Simulation summary

compound & symmetry & case & functional & remark & result \\
\hline
OsSi & Pm-3m & Si on Os's site paired with one Os vacancy & RPBE & the same calculation in r2SCAN missed its lab check on diffusion in compounds; its lowest form is 2 × Os vacancy plus Si interstitial & Em 2.78 eV; diffusion activation energy Q, E_f + Em, stoichiometric composition at 300 °C 6.10 eV; migration barrier relative to the lowest metastable state along the path 2.29 eV; energy of the migration saddle point above the unreconstructed defect configuration 2.75 eV \\
gas-phase reaction AlH3(py) → AlH3 + pyridine & - & py: pyridine & ωB97M-V//PBE0-D3(BJ) & this method missed its lab check & DH_298 (bond dissociation enthalpy) 124.2 kJ mol⁻¹; reaction free energy at 298 K and 1 bar 87 kJ mol⁻¹; reaction free energy at 500 K and 1 bar 61 kJ mol⁻¹; reaction free energy at 700 K and 1 bar 35 kJ mol⁻¹ \\
reaction MoO2Br2(g) + 2/3 NH3(g) → Mo(s) + 1/3 N2(g) + O2(g) + 2 HBr(g) & - & - & CCSD(T) with measured sublimation enthalpies & - & ΔH_298K for the reaction 4.91 eV \\
sinoite (disilicon dinitride oxide) & - & V_N, net spin 0 μB at charge +3 and 1 μB at charge +2 & HISS & the same atoms are lower as another defect; one charge is never the lowest (negative U); one vibration describes it poorly; such barriers missed their lab check, and real ones can be far lower & nonradiative electron capture barrier in the Marcus approximation, charge state +3 before capture 1.19 eV; classical hole-capture energy barrier from the crossing of the configuration-coordinate curves, initial charge +2 0.16 eV; non-radiative hole-capture barrier by Marcus theory, starting from charge state +2 0.15 eV \\
cubic In3AlAs4 & #215 & Mo_In, an ordered alloy & HSE06 & - & ZPL energy for hole capture by the 0 charge state 0.83 eV; lattice relaxation energy for hole capture by the 0 charge state 0.21 eV; ⟨ħω⟩ (h⁺ capture, initial q = 0) 23 meV; lower bound on the electron–phonon coupling strength (Huang–Rhys S) for hole capture at defect charge 0 9.1; classical barrier ΔEb for non-radiative hole capture in the 0 charge state 0.45 eV; emission peak energy for radiative hole capture in charge state 0 0.62 eV \\
pre-reaction complex of the gas-phase insertion SiH2Cl2 + SiH2 → SiH2ClSiH2Cl & - & singlet & ωB97M-V//ωB97X-D3(BJ) & not checked against measurements & enthalpy relative to the separated reactants at 298 K -73.4 kJ mol⁻¹ \\
silicon-I & - & Mo_Si, charge -1, spin 1/2, about D2d symmetry, nucleus: Si with 3 Si at 2.35 to 2.36 Å and 1 Mo at 2.41 Å, 2.41 Å from the atom with the most spin, mean of 4 alike & PBEsol on HSE06 geometries & the isotropic part lacks core polarization & ²⁹Si isotropic hyperfine coupling constant 31.0 MHz; axial component b of the ²⁹Si hyperfine tensor (A∥ = a + 2b) 0.59 MHz \\
a-SiO2 with 4.1 surface OH sites per nm² & - & band of the Si-O stretch of OH bonded to Si (mixed with the motion of the slab's own bonds; bend of OH bonded to Si; one mode per cell) at the reacting site after the step O-H* + Si2Cl6 → O-Si(SiCl3)Cl2* + HCl (SiCl3 = trichlorosilyl), 1.5 nm² cell & PBEsol & such values missed their lab check in r2SCAN+rVV10; one small patch, and a learned potential made the glass; the product may have lower forms; less sure, as it couples to atoms that were held & harmonic vibrational frequency 934 cm-1 \\
corundum (aluminum oxide) & - & Os_Al, net spin 1 μB at charge -4 and 2 μB at charge -5, in a metastable form at charge -4 & r2SCAN & one charge is never the lowest (negative U); the same atoms are lower as another defect; an unsure charge correction; such values missed their lab check & full width at half maximum of the emission band at 0 K for hole capture at charge -5 0.60 eV \\
thermal ALD of Ru on Ru(0001) from RuH2(PF3)4, then NH3 & - & doses: 10 Pa for 2 s then 100 Pa for 10 s, with 5 s purges & a mean-field microkinetic model on r2SCAN+rVV10//rev-vdW-DF2 (worse than guessing on published processes) & this model missed its lab check; unlimited, CVD-like growth from an endless supply of gas; not yet steady & net growth per cycle (GPC) of Ru at 100 °C 0.16 atoms/nm² \\
monoclinic (P21/c) Hf0.5Zr0.5O2 with Lu on 3.12% of the cation sites and Ta on 3.12% of the cation sites & - & stress-free, one quasi-random Hf15Zr15LuTaO64 cell & r2SCAN+rVV10 & - & Bader charge of Lu (average) 2.21 e; Bader charge of Hf (average) 2.72 e; Bader charge of Zr (average) 2.68 e; Bader charge of Ta (average) 3.04 e; Bader charge of O (average) -1.35 e \\
pristine AlN(10-10) & - & C atom (bonded to H and 2 C; C-C 1.39 Å) of intact adsorbed pyridine, coverage 1.08 per nm² & r2SCAN on r2SCAN+rVV10 geometries & less sure, as electrons probably drifted into a level that the hole pulls down & atoms-in-molecules (AIM) charge on C with the core vacancy present and its charge counted -1.21 e; ΔN_Bader of the adsorbate (core-hole state minus ground state, overestimates charge transfer) 0.40 \\